Simulation summary

YHBrI [P6₃mc, No. 186] by HSE06+BSE → index of refraction n at a wavelength of 589 nm accounting for electron-hole attraction 2.458
Mg₆GeO₈ [Fm3̄m, No. 225], at 3 GPa by G0W0+BSE → index of refraction n at a wavelength of 589 nm accounting for electron-hole attraction 1.737